We ran r²SCAN on β-MoGe2 (-0.8% axial strain in the [110] direction) and found that its electronic density of states near the Fermi level (within about 0.2 eV) is 0.163 states/eV per atom, its Fermi velocity averaged over the Fermi surface is 4.238 10⁵ m/s, its energy relative to the unstrained structure is 1.249 meV per atom and its uniaxial stress σ (positive in tension) is -3.037 GPa.

When Ga6NAs5 (space group P3m1) is calculated with r²SCAN, the ρ is 5.357 g/cm³, the mean nearest-neighbour distance is 2.326 Å, the unit-cell parameter a is 3.897 Å, the c-axis lattice parameter is 19.02 Å and the average of the 4 shortest interatomic distances from the As site is 2.421 Å.

We ran r²SCAN on FeCoPd4Ni5 (space group Cm) (+1.5% biaxial strain parallel to (001)) and found that its mean atomic volume is 12.6 Å3/atom.

We ran rev-vdW-DF2 on LiGaSe2 (space group Pccm) (Pccm order with 50% unlike pairs) and found that its ΔH_f is -0.80 eV per atom.

When PtCu (space group C2/m) is calculated with DFT-LDA (remark: doubtful: it includes the strain energy of another functional's geometry), the E − E(Pmmn) is -25.81 meV per atom.

When Ni9ZnSb2 (space group P4/mmm) is calculated with MS0, the net spin moment is 0.18 Bohr magnetons per atom.

We ran r2SCAN+rVV10 on gamma-GeTe (space group Pnma) and found that its refractive index n (λ = 193 nm) is 1.329 and its absorption index k at 193 nm is 1.718. Measurements on GeTe (R3m) find a refractive index of 6.

We ran GGA-PBEsol on ReRuFeAl (space group F-43m) (on the lattice of MnRuFeAl) and found that its mean nearest-neighbour distance is 2.499 Å and its average of the 8 shortest interatomic distances from the Re site is 2.499 Å.

When Mg3Pb4S3Se4 (space group R3m) is calculated with SevenNet-0 (machine-learned potential), the mean atomic volume is 24.5 Å3/atom.

We ran HSE06+D3 on CH4N2Se (space group Pmc2_1) (+5.4% shear, axes [100] and [001]) and found that its calculated minimum vertical band gap is 4.044 eV, its harmonic mean of the directional hole effective masses is 1.128 m_0, its energy relative to the unstrained structure is 0.055 meV per atom and its σ_shear is 0.033 GPa.

When W2FeB2 (space group P4/mbm) (+1.5% axial strain in the [001] direction) is calculated with WC, the electronic density of states near the Fermi level (within about 0.2 eV) is 0.506 states/eV per atom, the spin polarisation in the vicinity of the Fermi level is -43.86 % and the largest local magnetic moment (spin contribution) is 1.500 μ_B.

When LaCeNi2Bi2 (space group P-4m2) is calculated with GGA-PBEsol, the ΔH_f is -0.64 eV per atom.

We ran r2SCAN+SOC on Y3Cd4Al2 (space group C2/m) (remark: doubtful: it includes the strain energy of another functional's geometry) and found that its ΔH_f is -0.44 eV per atom.

We ran rigid-ion Morse (force field) on Mg4TiSnO8 (space group P-1) (-1.5% biaxial strain parallel to (001)) and found that its mean atomic volume is 12.1 Å3/atom.

We ran optPBE-vdW on Gd3SnS (space group Pm-3m) and found that its calculated E_gap is 0.00 eV.

We ran r²SCAN on PbSe2 (space group Pbcn) and found that its E_onset (α = 10 μm⁻¹) is 1.271 eV, its reflectivity at 589 nm is 35.89 %, its refractive index n (λ = 589 nm) is 3.620, its refractive index n (λ = 193 nm) is 0.982 and its absorption index k at 193 nm is 1.834.